## B1 potassium hydride, (001) surface plane, 22.4 Å thick film
revPBE results
ionization potential (IP): 3.75 eV

## Si₂CGe (#160), N on the C site (site 2 of 2), 1/8 substitution
LDA results
density of states within about 0.4 eV of the Fermi energy: 0.216 states/eV per atom

## HgSnCO (R3m), (11-20) surface, 3.6 Å film
r2SCAN results
E_vac − E_CBM: 4.42 eV

## NbW₃Se₈ (#6)
rev-vdW-DF2 results
ΔHf: -0.53 eV atom⁻¹